With DFT-PBEsol, we obtain for Ga substituting for Ge in Na2CdGeSe4 in I-4 (1 of 4 replaced) a substitution energy of 0.37 eV.
With DFT-r2SCAN, we obtain for Co substituting for Zn in zinc metasilicate ilmenite (1 of 8 replaced) a substitution energy of 1.05 eV.
Calculations on Al substituting for B in CrB-type tungsten monoboride (1 of 14 replaced) with DFT (LDA) (remark: doubtful: it includes the strain energy of another functional's geometry) yield a substitution energy of 2.97 eV.
Calculations on Pd substituting for Si in FeSi-type ruthenium monosilicide (1 of 16 replaced) with DFT-HSE06 (remark: doubtful: it includes the strain energy of another functional's geometry) yield a substitution energy of 3.77 eV.
With SOGGA11, we obtain for I substituting for Br in cubic perovskite CsYbBr3 (1 of 24 replaced) a substitution energy of 0.67 eV.
Calculations on Sn substituting for Al in MnAl12 in Im-3 (1 in 24) with PET-OMat-S (machine-learned potential) yield a substitution energy of 0.84 eV.
Calculations on Ge substituting for Si (site 1 of 5) in CoNi4Si10 in C2/m (1 in 30) with DFT-r2SCAN yield a substitution energy of 0.62 eV.
Calculations on Mo substituting for Ta (site 1 of 2) in 6R-TaS2 in R3m (1 in 8) with BEEF-vdW (remark: doubtful: it includes the strain energy of another functional's geometry) yield a substitution energy of 1.39 eV.
With DFT (LDA), we obtain for Zr substituting for Ti (next to 8 Al, 1 Ta and 3 Ti) in Ti5TaAl6 intermetallic in Cmmm (1 of 15 replaced) (remark: doubtful: it includes the strain energy of another functional's geometry) a substitution energy of 0.11 eV.
With DFT-r2SCAN, we obtain for Pt substituting for Os in NpOs2Si2 in I4/mmm (1 in 10) a substitution energy of -1.12 eV.
With DFT-HSE06, we obtain for Tl substituting for In in InGaAl4Sb6 in Pm (1 in 4) (remark: doubtful: it includes the strain energy of another functional's geometry) a substitution energy of 0.69 eV.
Calculations on Si substituting for Al in MgZrRhAl in F-43m (1 in 8) with SevenNet-0 (machine-learned potential) yield a substitution energy of 0.39 eV.
Calculations on Ta substituting for Sc (12-fold site) in scandium molybdenum arsenide Sc6MoAs2 in P-62m (1 of 18 replaced) with DFT-HSE06 yield a substitution energy of 0.61 eV.
With DFT-r2SCAN, we obtain for Ti substituting for Hf (15-fold site) in Hf5AlSn2 intermetallic in C2/c (1 of 20 replaced) a substitution energy of 0.23 eV.
Calculations on Ge substituting for Si in SrPdAuSi2 in I-4m2 (1 in 10) with DFT-HSE06 yield a substitution energy of -0.02 eV.
Calculations on Sc substituting for Nb in C15 NbCr2 in Fd-3m (1 of 8 replaced) with rev-vdW-DF2 (remark: doubtful: it includes the strain energy of another functional's geometry) yield a substitution energy of 0.00 eV.
With r2SCAN-L, we obtain for I substituting for S in stannite Cu2CdSnS4 in I-42m (1 in 16) (remark: doubtful: it includes the strain energy of another functional's geometry) a substitution energy of 1.23 eV.
With DFT-r2SCAN, we obtain for P substituting for S in Ti5As2S in Pbam (1 of 4 replaced) a substitution energy of 0.26 eV.
With r2SCAN+D3(BJ)-ATM, we obtain for Ga substituting for Ge (site 3 of 5) in Sn6Ge5Si5 in P3m1 (1 in 15) a substitution energy of 0.10 eV.
With DFT-PBEsol, we obtain for As substituting for S (next to 3 Cd and 1 Mg) in MgCdSSe in Pm (1 in 8) a substitution energy of 2.68 eV.
Calculations on Cl substituting for Te (next to 6 Sb) in GeSb2Te4 (GST124) in R3m (1 of 28 replaced) with DFT-HSE06 (remark: doubtful: it includes the strain energy of another functional's geometry) yield a substitution energy of -0.15 eV.
With DFT-PBEsol, we obtain for P substituting for S (site 1 of 2) in Cd5S3Se2 in Immm (1 of 9 replaced) (remark: doubtful: it relaxed to a cell whose proportions differ from the given one's by over 8%) a substitution energy of 2.01 eV.
With optB88-vdW, we obtain for Nb substituting for Ta in TaSn3S7Se in P3m1 (1 of 4 replaced) (remark: doubtful: it includes the strain energy of another functional's geometry) a substitution energy of 0.03 eV.
With optB88-vdW, we obtain for Al substituting for Ge in cobalt nickel germanide CoNiGe4 in Fmmm (1 of 16 replaced) (remark: doubtful: it includes the strain energy of another functional's geometry) a substitution energy of -0.78 eV.